First-principles data

monoclinic NbVO4 [P21/c] / r2SCAN+U / effective density of valence states at 300 K: 1.3e+21 per cm³ / distance to the next valence band of its spin: 0.00 eV / distance to the valence top of the other spin: 2.06 eV
triclinic Mo2O2(PO4)(P2O7) [P-1] / r2SCAN+U / effective density of valence states at 300 K: 2.7e+20 per cm³ / distance to the next valence band of its spin: 0.05 eV / distance to the valence top of the other spin: 1.41 eV
monoclinic CrTiO4 [P2/c] / r2SCAN+U / effective density of valence states at 300 K: 8.7e+19 per cm³ / distance to the next valence band of its spin: 0.17 eV / distance to the valence top of the other spin: 0.90 eV
monoclinic C12H8CuN4S2 [C2/c] / r2SCAN+rVV10 / effective density of valence states at 300 K: 9.6e+20 per cm³ / distance to the next valence band of its spin: 0.00 eV / distance to the valence top of the other spin: 0.02 eV
monoclinic SrLaCrSnO6 [Pc] / r2SCAN+U / effective density of valence states at 300 K: 1.8e+20 per cm³ / distance to the next valence band of its spin: 0.00 eV / distance to the valence top of the other spin: 1.16 eV
PbGa2UBr8 [P2/m] / r2SCAN+U / effective density of valence states at 300 K: 8.8e+19 per cm³ / distance to the next valence band of its spin: 0.16 eV / distance to the valence top of the other spin: 0.01 eV
trigonal K3GdNb2O8 [P-3m1] / r²SCAN / effective density of valence states at 300 K: 1.2e+21 per cm³ / distance to the next valence band of its spin: 0.00 eV / distance to the valence top of the other spin: 0.00 eV
Cs2NbBr6 [Fm-3m] / r2SCAN+rVV10 / effective density of valence states at 300 K: 5.8e+20 per cm³ / distance to the next valence band of its spin: 1.64 eV / distance to the valence top of the other spin: 1.69 eV
Cs3Y2PuTe6 [C2/m] / r2SCAN+rVV10 / effective density of valence states at 300 K: 8.7e+18 per cm³ / distance to the next valence band of its spin: 0.11 eV / distance to the valence top of the other spin: 0.44 eV
HgCoCl4 [P-42c] / r2SCAN+U+rVV10 / effective density of valence states at 300 K: 9.3e+19 per cm³ / distance to the next valence band of its spin: 0.00 eV / distance to the valence top of the other spin: 0.23 eV
monoclinic ZnNbF6 [C2/m] / r²SCAN / effective density of valence states at 300 K: 9.6e+20 per cm³
GaCrVO6 [P42nm] / r2SCAN+U / effective density of valence states at 300 K: 4.7e+19 per cm³ / distance to the next valence band of its spin: 0.00 eV / distance to the valence top of the other spin: 0.35 eV